Computed values

hydroxylated m-HfO2(-111) with terminal and bridging OH coverages of 2.3 and 2.3 nm⁻², C atom (bonded to H, C and 2 Co) of intact adsorbed dicobalt hexacarbonyl tert-butylacetylene, 0.76 nm⁻² coverage / r²SCAN ΔSCF on r²SCAN+rVV10 geometries (remark: its lab check passed, but had no case like this; less sure, as electrons probably drifted into a level that the hole pulls down) / C 1s binding energy (referenced to the vacuum level of the adsorbate-free surface, calibrated to one measured line) 289.97 eV
amorphous SiO2 (OSiMe3: 2.1 nm⁻², OH: 2.1 nm⁻²), C atom (in C5H9N2, which has no bond to the surface; bonded to H and 2 N) of reacted 1,3-dimethylimidazol-2-ylidene (turned into C5H9N2 (with H from the slab, with no bond to the surface)), 0.69 nm⁻² coverage / r²SCAN ΔSCF on r²SCAN+rVV10 geometries (remark: its lab check passed, but had no case like this; one small patch, and a learned potential made the glass; the surface is metastable, as it has a lower form; other products may be lower) / C 1s binding energy (referenced to the vacuum level of the adsorbate-free surface, calibrated to one measured line) 292.28 eV
Si(100)-(2×1), with one OH and one H on each dimer, and every OH on the same side of the row, C atom (in a molecule with no bond to the surface; bonded to 2 H, C and S) of intact adsorbed HexSH, coverage 0.85 per nm² / r²SCAN ΔSCF on r²SCAN+rVV10 geometries (remark: its lab check passed, but had no case like this; the surface is metastable, as it has a lower form) / C 1s binding energy (referenced to the vacuum level of the adsorbate-free surface, calibrated to one measured line) 290.17 eV
hydroxylated alpha-phase Al2O3 (0001) with 15.3 × 10¹⁴ bridging OH groups per cm², C atom (in a molecule with no bond to the surface; bonded to 4 C; C-C 1.53 to 1.54 Å) of intact adsorbed 2,2,6,6-tetramethyl-3,5-heptanedione (enol), 0.73 nm⁻² coverage / r²SCAN ΔSCF on r²SCAN+rVV10 geometries (remark: its lab check passed, but had no case like this) / C 1s binding energy (referenced to the vacuum level of the adsorbate-free surface, calibrated to one measured line) 290.24 eV
pristine β-Si3N4(0001), C atom (bonded to H and 2 C; C-C 1.38 to 1.42 Å) of intact adsorbed HfCp(NMe2)3, 0.67 nm⁻² coverage / PBEsol ΔSCF on r²SCAN+rVV10 geometries (remark: its lab check passed, but had no case like this; the surface is metastable, as it has a lower form; partly dissociated, with a bond stretched by over 18%; at best metastable, as a reacted form is lower; less sure, as electrons probably drifted into a level that the hole pulls down) / C 1s binding energy (referenced to the vacuum level of the adsorbate-free surface, calibrated to one measured line) 290.42 eV
Ru(0001) with a quarter monolayer of atomic oxygen adsorbed at hcp hollows in a (2×2) arrangement, C atom (in C12H9Co2O6; bonded to O and Co, and to Ru of the surface) of reacted dicobalt hexacarbonyl tert-butylacetylene (split into C12H9Co2O6 (on O and Ru) and H (on Ru)), 0.57 nm⁻² coverage / PBEsol ΔSCF on r²SCAN+rVV10 geometries (remark: its lab check passed, but had no case like this; other products may be lower) / BE(C 1s) relative to the Fermi edge with single-line experimental calibration 285.68 eV
fluorinated anatase TiO2(101), with 5.2 terminal F and 5.2 bridging F per nm², C atom (bonded to 3 H and C) of intact adsorbed acetic acid, coverage 0.86 per nm² / HSE06 ΔSCF on r²SCAN+rVV10 geometries (remark: its lab check passed, but had no case like this) / C 1s binding energy (referenced to the vacuum level of the adsorbate-free surface, calibrated to one measured line) 291.84 eV